DFT results

Formula	Symmetry	System	Functional	Lowest optical phonon at the zone centre (negative if imaginary) [cm⁻¹]
Hf1 S1 Se1	P3m1, trigonal	uniaxially strained by +2% along [112̄0]	PBE+D3(BJ)	109.2
ordered Si₀.₅Ge₀.₅	P6̄m2, hexagonal	-0.5% isotropic strain within the (101̄0) plane	GFN1-xTB (tight binding)	61.05
As1 Nb1	I4₁md, tetragonal	ε = +3% along [100], all other strain components zero	PBE	137.6
t-Te	-	-	PBE+D3(BJ)	78.20